First-principles data

* CdCaSr [P4/nmm, No. 129]: HSEsol mean atomic volume 37.3 Å³ per atom
* BeCu2Cl4 [I-42m], at 16 GPa: GFN1-xTB (tight binding) (remark: doubtful: it relaxed to a cell whose proportions differ from the given one's by over 8%) mean atomic volume 15.5 Å³ per atom